Calculated properties

compound; case; method; remark; log10 k_∞ at 100 °C (upper limit, k_∞ in cm³ molecule⁻¹ s⁻¹); log10 k_∞ at 200 °C (upper limit, k_∞ in cm³ molecule⁻¹ s⁻¹); log10 k_∞ at 300 °C (upper limit, k_∞ in cm³ molecule⁻¹ s⁻¹); log10 k_∞ at 400 °C (upper limit, k_∞ in cm³ molecule⁻¹ s⁻¹)
gas-phase protolysis Co(tmeda)Cl2 + (CH3)3CNH2 → Co((CH3)3CNH)(tmeda)Cl + HCl; tmeda: tetramethylethylenediamine; collision-limit rate theory on r2SCAN-D4//ωB97X-D3(BJ); "the same calculation in ωB97M-V missed its lab check on rates; no saddle was found, and the real rate may be far lower"; -27.8; -24.3; -22.0; -20.4
protonolysis reaction RhCl2F(g) + HF(g) → RhClF2(g) + HCl(g); -; collision-limit rate theory on ωB97M-V//ωB97X-D3(BJ); "this method missed its lab check on rates; no saddle was found, and the real rate may be far lower"; -16.5; -15.0; -14.0; -13.3
the gas-phase oxidative addition Ru(dmbd)(CO)2 + GeH4 → RuH(GeH3)(dmbd)(CO)2; dmbd: 2,3-dimethylbutadiene; collision theory for hard spheres 5 Å across; "not checked against measurements; no saddle was found, and the real rate may be far lower; may be far slower at low pressure"; -9.5; -9.5; -9.4; -9.4
gas-phase reaction of InF3 with (CH3)3CNH2 to form In((CH3)3CNH)F2 by proton transfer and HF elimination; -; collision-limit rate theory on PW6B95-D3(BJ)//ωB97X-D3(BJ); "the same calculation in ωB97M-V missed its lab check on rates; no saddle was found, and the real rate may be far lower; the pair may be trapped as a complex"; -12.4; -12.0; -11.7; -11.5
protonolysis reaction Zr(NH2)2Cl2(g) + NH3(g) → Zr(NH2)3Cl(g) + HCl(g); -; collision-limit rate theory on r2SCAN-D4//ωB97X-D3(BJ); "the same calculation in ωB97M-V missed its lab check on rates; no saddle was found, and the real rate may be far lower"; -23.5; -20.5; -18.5; -17.0
the gas-phase ligand exchange HfH3Cl + SiH4 → HfH4 + SiH3Cl; -; collision-limit rate theory on CCSD(T)//ωB97X-D3(BJ); "not checked against measurements; no saddle was found, and the real rate may be far lower"; -29.6; -25.3; -22.5; -20.6
the gas-phase ligand exchange TiHCl3 + AlH3 → TiH2Cl2 + AlH2Cl; -; collision-limit rate theory on r2SCAN-D4//ωB97X-D3(BJ); "not checked against measurements; no saddle was found, and the real rate may be far lower"; -14.2; -12.9; -12.1; -11.4
insertion reaction YCl3 + SiCl2 → Y(SiCl3)Cl2 in the gas phase; -; collision-limit rate theory on r2SCAN-D4//ωB97X-D3(BJ); "the same calculation in ωB97M-V missed its lab check on rates; no saddle was found, and the real rate may be far lower; a species has a lower isomer; may be far slower at low pressure; the bond is only partly broken in the product"; -9.6; -9.5; -9.5; -9.4